Calculated properties

We ran rev-vdW-DF2 on dissociation of adsorbed CHNH2 into CHNH* and H* on Al-terminated Al3Ti(110) (remark: not checked against measurements) and found that its reaction energy for separately adsorbed reactants and products is -0.30 eV.

When the reaction O-H* + Hf(NMe2)4 → O-Hf(NMe2)3* + HNMe2 (Hf(NMe2)4 = tetrakis(dimethylamido)hafnium) at a full inhibitor layer of butanoic acid (bound by nPrCOOH + OH* → C4H7O2* + H2O; 3.4 per nm²), less one molecule per cell, on amorphous SiO2 surface bearing 4.1 OH groups per nm² (cell footprint 1.45 nm²) is calculated with rev-vdW-DF2//r2SCAN+rVV10 (remark: not checked against measurements; one patch of a glass that a learned potential made; the slab has a lower form), the energy change of reaction from isolated reactants to adsorbed products is -2.57 eV and the ΔEr for non-interacting reactants going to non-interacting products is -1.67 eV.

When *CHCCHCHCHO + *O → *CHCCHCHCO + *OH on Mo(110) is calculated with RPBE//rev-vdW-DF2 (remark: not checked against measurements), the reaction energy for separately adsorbed reactants and products is 0.50 eV.

When the loss of one Cl atom from adsorbed BCl3 to the Rh(211) surface, leaving BCl2* and Cl* is calculated with RPBE//rev-vdW-DF2 (remark: not checked against measurements), the reaction energy for separately adsorbed reactants and products is -0.68 eV.

When the reaction Ti(N(CH3)2)2* → Ti(N(CH3)2)* + N(CH3)2* on Si-terminated C49-TiSi2(021) (axes a < c < b) is calculated with optB88-vdW//rev-vdW-DF2 (remark: this method puts whole depositions too far uphill), the reaction energy for separately adsorbed reactants and products is -0.27 eV.

We ran r2SCAN+rVV10 on the reaction Hf(NMe2)4 → Hf(NMe2)3* + NMe2* (Hf(NMe2)4 = tetrakis(dimethylamido)hafnium) on clean platinum (111) surface (cell footprint 1.07 nm²) (remark: not checked against measurements; its electronic state is in doubt) and found that its reaction energy with the products still adsorbed and the surface annealed, referenced to the separated reactants is -3.76 eV.

When the ligand dissociation step Ir(acac)2* → Ir(acac)* + acac* over Ir(111) (acac: acetylacetonate) is calculated with optB88-vdW//rev-vdW-DF2 (remark: this method puts whole depositions too far uphill), the reaction energy for separately adsorbed reactants and products is 0.03 eV.

When the elementary step CH3O* → HCHO* + H* on the Si-terminated (011) surface of PtSi (axes b < a < c) is calculated with r2SCAN+rVV10//rev-vdW-DF2 (remark: not checked against measurements), the reaction energy for separately adsorbed reactants and products is 0.03 eV.

When Ni(cyclo[C(CHCH3)CHCHCHCH])* → Ni* + cyclo[C(CHCH3)CHCHCHCH]* on Al/Ni-terminated NiAl(110) is calculated with RPBE//rev-vdW-DF2 (remark: this method puts whole depositions too far uphill), the reaction energy for separately adsorbed reactants and products is 1.38 eV.

When the loss of one H atom from adsorbed CH2CHCH2 to the Ru(0001) surface, leaving CH2CCH2* and H* is calculated with optB88-vdW//rev-vdW-DF2 (remark: not checked against measurements), the reaction energy for separately adsorbed reactants and products is -0.12 eV.

When the reaction O-H* + SiMe3(NMe2) → O-SiMe3* + HNMe2 (SiMe3(NMe2) = (dimethylamino)trimethylsilane) on GaN(0001) with three OH and one H2O per four surface Ga atoms (cell footprint 1.05 nm²) is calculated with r2SCAN+rVV10 (remark: not checked against measurements; the polar slab has an unscreened field; the slab has a lower form), the energy change of reaction from isolated reactants to adsorbed products is -0.95 eV, the ΔEr for non-interacting reactants going to non-interacting products is -0.62 eV and the energy cost of desorbing the volatile by-product is 0.34 eV.

When the reaction Hf(NMe2)4 → HfC8H24N4(H)* (in which the surface's O-H bond parts, with what it took from the surface in brackets; Hf(NMe2)4 = tetrakis(dimethylamido)hafnium) at a full inhibitor layer of (diethylamino)trimethylsilane (bound by SiMe3(NEt2) + H* → SiC3H9* + C4H11N; 2.5 per nm²) on amorphous HfO2 surface bearing 6.7 OH groups per nm² (cell footprint 1.19 nm²) is calculated with rev-vdW-DF2//r2SCAN+rVV10 (remark: not checked against measurements; a product has no bond to the surface, and might desorb; one patch of a glass that a learned potential made), the energy change of reaction from isolated reactants to adsorbed products is -0.60 eV.

We ran rev-vdW-DF2//r2SCAN+rVV10 on the reaction [C6H4N3]* + Mo(CO)6 → [C6H4N3]Mo(CO)5* + CO at a full inhibitor layer of benzotriazole (bound by benzotriazole + NH2* → C6H4N3* + NH3; 3.4 per nm²), less one molecule per cell, on amorphous Si3N4, surface groups: 4.3 NH2/nm² + 4.3 NH/nm² (cell footprint 1.16 nm²) (remark: not checked against measurements; its edge-sharing tetrahedra may be unusually reactive; one patch of a glass that a learned potential made; the separated products may be too high; the slab has a lower form) and found that its ΔEr for non-interacting reactants going to non-interacting products is 0.69 eV.

When dissociation of adsorbed CH3O into CH3* and O* on Al-terminated Al3Ta(110) is calculated with optB88-vdW//rev-vdW-DF2 (remark: not checked against measurements), the reaction energy for separately adsorbed reactants and products is -0.89 eV.

When the reaction Ge-H* + SiH2Cl2 → Ge-Cl* + SiH3Cl on Ge(100) (2×1) reconstructed surface with every dimer atom capped by one H (cell footprint 1.28 nm²) is calculated with rev-vdW-DF2//r2SCAN+rVV10 (remark: not checked against measurements), the energy change of reaction from isolated reactants to adsorbed products is -0.16 eV, the ΔEr for non-interacting reactants going to non-interacting products is 0.09 eV and the energy cost of desorbing the volatile by-product is 0.26 eV.

We ran rev-vdW-DF2 on AlH2(N(CH3)2)(ads) → AlH(N(CH3)2)(ads) + H(ads) on W(110) (remark: this method puts whole depositions too far uphill) and found that its reaction energy for separately adsorbed reactants and products is -0.20 eV.

When Ta(NH)I* dissociation to Ta(NH)* + I* over ε-TaN(10-11) with N termination is calculated with RPBE//rev-vdW-DF2 (remark: this method puts whole depositions too far uphill), the reaction energy for separately adsorbed reactants and products is 0.41 eV.

When the reaction benzaldehyde → C7H5O* + H* (by C-H scission, on the surface's metal atoms) on bare (100) face of TiN (cell footprint 1.16 nm²) is calculated with rev-vdW-DF2//r2SCAN+rVV10 (remark: not checked against measurements; the product is barely a minimum), the energy change of reaction from isolated reactants to adsorbed products is 0.00 eV.

When the reaction O-H* + Ru(PhEt)(Et-chd) → O-Ru(PhEt)(Et-chd·H)* (Ru(PhEt)(Et-chd) = (1-ethyl-1,4-cyclohexadiene)(ethylbenzene)ruthenium) on hydroxylated monoclinic ZrO2 (-111) surface with a bridging OH density of 4.5 nm⁻² (cell footprint 1.33 nm²) is calculated with rev-vdW-DF2//r2SCAN+rVV10 (remark: not checked against measurements), the energy change of reaction from isolated reactants to adsorbed products is -0.07 eV.

When the reaction HBpin → B(pin)* + H* (HBpin = pinacolborane) on amorphous Al2O3 surface bearing 7.2 OH groups per nm² (cell footprint 1.11 nm²) is calculated with HSE06-D3(BJ)//r2SCAN+rVV10 (remark: not checked against measurements; one patch of a glass that a learned potential made; the product is barely a minimum; the slab has a lower form), the energy change of reaction from isolated reactants to adsorbed products is -0.51 eV.

We ran rev-vdW-DF2 on the hydrogenation of hfac* by N2H4* to hfacH* and NH2NH* on Cu(111) (Hhfac: hexafluoroacetylacetone (enol), hfac: hexafluoroacetylacetonate) (remark: not checked against measurements) and found that its reaction energy for separately adsorbed reactants and products is 0.16 eV.

When the reaction O-H* + (O)2TiCl2* → (O)3TiCl* + HCl (later ligand exchange; following O-H* + TiCl4 → O-TiCl3* + HCl and then O-H* + O-TiCl3* → (O)2TiCl2* + HCl; the grafted Ti is bonded to two O of the surface) on hydroxylated anatase TiO2(001), with 4.7 terminal OH per nm² (1.28 nm² cell) is calculated with rev-vdW-DF2//r2SCAN+rVV10 (remark: not checked against measurements; may be largely strain), the E_rxn to fully separated products is 1.01 eV, the energy of reaction to the adsorbed products (desorption not included) is 0.77 eV and the energy needed to release the adsorbed product into the gas phase is 0.25 eV.

When the loss of one H atom from adsorbed CH2OH to the Co(0001) surface, leaving CHOH* and H* is calculated with rev-vdW-DF2 (remark: not checked against measurements), the reaction energy for separately adsorbed reactants and products is -0.26 eV.

We ran rev-vdW-DF2 on the dissociation of adsorbed CH2OH into adsorbed CH2 and adsorbed OH on the Ru/Si-terminated (110) surface of CsCl-type RuSi (remark: not checked against measurements) and found that its reaction energy for separately adsorbed reactants and products is -0.46 eV.

When the reaction Ta-O + NH3 → Ta-NH2 + H-O of one molecule with one Ta-O bond in amorphous Ta2O5 (at one 2.04 Å bond picked for a low transition state, with the attacked Ta bonded to 6 O, and the leaving O to 2 Ta at an angle of 110° to the bond) is calculated with r2SCAN on r2SCAN+rVV10 geometries (remark: the same calculation in r2SCAN+rVV10 missed its lab check on reaction energies; a learned potential made the glass; other bonds change too; the search is unsure in glasses with a metal; the attacked bond doesn't fully break), the E(product) − E(empty glass) − E(free molecule) is 0.27 eV.

When the reaction cyclo[CH2CH2CH2CHCH2CH2CHCH]* → cod* + H* on Al-terminated θ-CuAl2(001) (cod: 1,5-cyclooctadiene) is calculated with RPBE//rev-vdW-DF2 (remark: not checked against measurements), the reaction energy for separately adsorbed reactants and products is 0.23 eV.

We ran optB88-vdW//rev-vdW-DF2 on the reaction Ir(EtCp)(cod)* → Ir(cod)* + (EtCp)* on Al/Ir-terminated IrAl(110) (cod: 1,5-cyclooctadiene) (remark: this method puts whole depositions too far uphill) and found that its reaction energy for separately adsorbed reactants and products is -1.89 eV.

When the reaction MoO(OH)* → MoO* + OH* on Si-terminated Mo3Si(110) is calculated with rev-vdW-DF2 (remark: this method puts whole depositions too far uphill), the reaction energy for separately adsorbed reactants and products is 0.48 eV.

When the reaction Si-H + CH3OH → Si-OCH3 + H2 of one molecule with one Si-H bond in hydrogenated amorphous silicon nitride (SiN:H) with 20% H (modelled as Si44N62H26) (mean over 3 typical bonds) is calculated with rev-vdW-DF2 on r2SCAN+rVV10 geometries (remark: the same calculation in r2SCAN+rVV10 missed its lab check on reaction energies; the glass is a bond-switching model), the overall reaction energy from the separated molecule and glass to the reacted glass and gaseous by-product (negative if exothermic) is -0.43 eV.

When the reaction Si-H* + RuO4 → Si-(RuO4·H)* on Si(100)-(2×1), with one H on each dimer atom (1.18 nm² cell) is calculated with r2SCAN+rVV10 (remark: not checked against measurements), the reaction energy with the products still adsorbed and the surface annealed, referenced to the separated reactants is -3.10 eV.